First-principles data

We ran DD-RSH-CAM on Ru on B's site in cubic BAs (space group F-43m) (remark: unreliable, as a larger cell changes the relaxation energy greatly) and found that its reorganization energy for hole capture by the q = 0 defect is 0.32 eV.
When an Ag atom occupying a Zn lattice site (AgZn) in ZnSe (zinc selenide) (M$_{tot}$ = 1 μ_B at q = 0, M$_{tot}$ = 0 μ_B at q = -1) is calculated with DFT-r2SCAN (remark: such values missed their lab check), the E$_{rel}$ (q = 0, from the q = -1 geometry) is 0.10 eV, the HR factor, q = 0, starting at the q = -1 geometry is 5.2, the effective vibrational quantum ħΩ at charge 0 along the generalized coordinate Q between charge states 0 and -1 is 12 meV, the E$_{rel}$ (q = -1, from the q = 0 geometry) is 0.12 eV, the HR factor, q = -1, starting at the q = 0 geometry is 6.1 and the effective vibrational quantum ħΩ at charge -1 along the generalized coordinate Q between charge states 0 and -1 is 13 meV.
We ran HISS on a Cd monovacancy (VCd) in CdTe (cadmium telluride) (M$_{tot}$ = 0 μ_B at q = 0, M$_{tot}$ = 1 μ_B at q = -1) (remark: one charge is never the lowest (negative U); such values missed their lab check) and found that its E$_{rel}$ (q = -1, from the q = 0 geometry) is 1.57 eV.
When an O monovacancy paired with a F atom occupying an O lattice site (VO–FO) in quartz (silica) (space group P3$_{2}$21) (spin magnetic moments of 1 and 0 μB in charge states 0 and -1, respectively, metastable in charge state -1) is calculated with DFT-r2SCAN (remark: such values missed their lab check), the E$_{rel}$ (q = 0, from the q = -1 geometry) is 1.42 eV, the HR factor, q = 0, starting at the q = -1 geometry is 35, the effective vibrational quantum ħΩ at charge 0 along the generalized coordinate Q between charge states 0 and -1 is 34 meV, the E$_{rel}$ (q = -1, from the q = 0 geometry) is 1.34 eV, the HR factor, q = -1, starting at the q = 0 geometry is 32 and the effective vibrational quantum ħΩ at charge -1 along the generalized coordinate Q between charge states 0 and -1 is 35 meV.
When a Pt atom occupying a Si lattice site (PtSi) in zinc-blende silicon carbide (M$_{tot}$ = 2 μ_B at q = 0, M$_{tot}$ = 3 μ_B at q = -1) is calculated with HISS (remark: the spin is unsure; such values missed their lab check), the E$_{rel}$ (q = 0, from the q = -1 geometry) is 0.30 eV, the HR factor, q = 0, starting at the q = -1 geometry is 4.5, the effective vibrational quantum ħΩ at charge 0 along the generalized coordinate Q between charge states 0 and -1 is 58 meV, the E$_{rel}$ (q = -1, from the q = 0 geometry) is 0.34 eV, the HR factor, q = -1, starting at the q = 0 geometry is 4.9 and the effective vibrational quantum ħΩ at charge -1 along the generalized coordinate Q between charge states 0 and -1 is 61 meV.
When Ba on Hf's site next to a vacancy of O in monoclinic HfO2 (space group P21/c) (on the O site with 3 Hf neighbours at a mean 2.08 Å, net spin 0 μB at charge +2 and 1 μB at charge +1) is calculated with DD-r²SCAN (remark: one charge is never the lowest (negative U); from an extrapolated curve; such values missed their lab check), the E$_{rel}$ (q = +2, from the q = +1 geometry) is 2.96 eV.
When a Ti atom occupying a Hf lattice site (TiHf) in ordered Hf$_{0.5}$Zr$_{0.5}$O$_{2}$ (space group Pc) (M$_{tot}$ = 1 μ_B at q = -1, M$_{tot}$ = 2 μ_B at q = -2) is calculated with DFT-r2SCAN (remark: from an extrapolated curve; such values missed their lab check), the E$_{rel}$ (q = -2, from the q = -1 geometry) is 0.59 eV and the HR factor, q = -2, starting at the q = -1 geometry is 10.
We ran DFT-r2SCAN on C on O's site in MgO (space group Fm-3m) (net spin 0 μB at charge +6 and 1 μB at charge +5) (remark: it has rearranged away from the named sites; one charge is never the lowest (negative U); an unsure charge correction; one charge would lose its carrier to a band; from an extrapolated curve; such values missed their lab check) and found that its E$_{rel}$ (q = +6, from the q = +5 geometry) is 2.12 eV and its HR factor, q = +6, starting at the q = +5 geometry is 31.
When a W monovacancy (VW) in tungstenite (tungsten disulfide) (space group P6$_{3}$/mmc) (M$_{tot}$ = 0 μ_B at q = 0, M$_{tot}$ = 1 μ_B at q = -1) is calculated with DFT-HSE06 (remark: such values missed their lab check), the E$_{rel}$ (q = 0, from the q = -1 geometry) is 0.07 eV, the HR factor, q = 0, starting at the q = -1 geometry is 4.8, the effective vibrational quantum ħΩ at charge 0 along the generalized coordinate Q between charge states 0 and -1 is 16 meV, the E$_{rel}$ (q = -1, from the q = 0 geometry) is 0.09 eV, the HR factor, q = -1, starting at the q = 0 geometry is 5.3 and the effective vibrational quantum ħΩ at charge -1 along the generalized coordinate Q between charge states 0 and -1 is 17 meV.
We ran DFT-r2SCAN on a Cu atom occupying a Ti lattice site (CuTi) in anatase (titanium dioxide) (M$_{tot}$ = 4 μ_B at q = +1, M$_{tot}$ = 3 μ_B at q = 0) (remark: the same atoms are lower as another defect; from an extrapolated curve; such values missed their lab check) and found that its E$_{rel}$ (q = +1, from the q = 0 geometry) is 0.67 eV and its HR factor, q = +1, starting at the q = 0 geometry is 16.
When a Co atom occupying an Al lattice site (CoAl) in rhombohedral perovskite lanthanum aluminate (M$_{tot}$ = 1 μ_B at q = +1, M$_{tot}$ = 0 μ_B at q = 0) is calculated with DFT-r2SCAN (remark: such values missed their lab check), the E$_{rel}$ (q = +1, from the q = 0 geometry) is 0.69 eV, the HR factor, q = +1, starting at the q = 0 geometry is 13, the effective vibrational quantum ħΩ at charge +1 along the generalized coordinate Q between charge states +1 and 0 is 40 meV, the E$_{rel}$ (q = 0, from the q = +1 geometry) is 0.72 eV, the HR factor, q = 0, starting at the q = +1 geometry is 14 and the effective vibrational quantum ħΩ at charge 0 along the generalized coordinate Q between charge states +1 and 0 is 41 meV.
When W at an interstitial site ($\mathrm{W_{i}}$) in α-alumina (space group R$\bar{3}$c) (spin magnetic moments of 1 and 2 μB in charge states +3 and +2, respectively, metastable in charge state +3) is calculated with HISS (remark: one charge is never the lowest (negative U); the same atoms are lower as another defect; such values missed their lab check), the E$_{rel}$ (q = +3, from the q = +2 geometry) is 1.18 eV, the HR factor, q = +3, starting at the q = +2 geometry is 13, the effective vibrational quantum ħΩ at charge +3 along the generalized coordinate Q between charge states +3 and +2 is 83 meV, the E$_{rel}$ (q = +2, from the q = +3 geometry) is 1.20 eV, the HR factor, q = +2, starting at the q = +3 geometry is 13 and the effective vibrational quantum ħΩ at charge +2 along the generalized coordinate Q between charge states +3 and +2 is 83 meV.
When a N monovacancy paired with a Ti atom occupying a Si lattice site (VN–TiSi) in beta-silicon nitride (3-coordinate N site, mean N–Si bond length 1.73 Å, spin-only moments 0 μB (charge +3) and 1 μB (charge +2), charge +2 in a higher-lying local minimum) is calculated with DFT-HSE06 (remark: it has rearranged away from the named sites; one charge is never the lowest (negative U); such values missed their lab check), the E$_{rel}$ (q = +3, from the q = +2 geometry) is 0.70 eV, the HR factor, q = +3, starting at the q = +2 geometry is 11, the effective vibrational quantum ħΩ at charge +3 along the generalized coordinate Q between charge states +3 and +2 is 50 meV, the E$_{rel}$ (q = +2, from the q = +3 geometry) is 0.70 eV, the HR factor, q = +2, starting at the q = +3 geometry is 12 and the effective vibrational quantum ħΩ at charge +2 along the generalized coordinate Q between charge states +3 and +2 is 49 meV.
We ran DFT-HSE06 on a Tc atom occupying a Sn lattice site (TcSn) in cassiterite (tin dioxide) (M$_{tot}$ = 2 μ_B at q = +1, M$_{tot}$ = 3 μ_B at q = 0) (remark: such values missed their lab check) and found that its E$_{rel}$ (q = +1, from the q = 0 geometry) is 0.83 eV, its HR factor, q = +1, starting at the q = 0 geometry is 14, its effective vibrational quantum ħΩ at charge +1 along the generalized coordinate Q between charge states +1 and 0 is 54 meV, its E$_{rel}$ (q = 0, from the q = +1 geometry) is 0.89 eV, its HR factor, q = 0, starting at the q = +1 geometry is 15 and its effective vibrational quantum ħΩ at charge 0 along the generalized coordinate Q between charge states +1 and 0 is 54 meV.
We ran DFT-HSE06 on a Pd atom occupying a Zr lattice site (PdZr) in monoclinic zirconia (M$_{tot}$ = 1 μ_B at q = -3, M$_{tot}$ = 0 μ_B at q = -4) (remark: it has rearranged away from the named sites; a lower electronic state was found; such values missed their lab check) and found that its E$_{rel}$ (q = -3, from the q = -4 geometry) is 1.83 eV and its E$_{rel}$ (q = -4, from the q = -3 geometry) is 1.72 eV.
We ran DFT-r2SCAN on an O monovacancy paired with a Hf atom occupying an In lattice site (VO–HfIn) in bixbyite indium oxide (on In bonded to 6 O at 2.19 Å on average, magnetization 1 μB per cell at charge +2 and 0 μB per cell at charge +1) (remark: the pair isn't bound at some charges; such values missed their lab check) and found that its E$_{rel}$ (q = +2, from the q = +1 geometry) is 0.60 eV, its HR factor, q = +2, starting at the q = +1 geometry is 39, its effective vibrational quantum ħΩ at charge +2 along the generalized coordinate Q between charge states +2 and +1 is 11 meV and its effective vibrational quantum ħΩ at charge +1 along the generalized coordinate Q between charge states +2 and +1 is 13 meV.